- W4SiC3 (Fmm2): RPA@r²SCAN mixing energy relative to WC and WSi in the P-6m2 structure 363.3 meV/atom
- W4Si3C (Fmm2): RPA@r²SCAN mixing energy relative to WC and WSi in the P-6m2 structure 280.4 meV/atom
- W2SiC (Imm2, no. 44): RPA@r²SCAN mixing energy relative to WC and WSi in the P-6m2 structure 419.2 meV/atom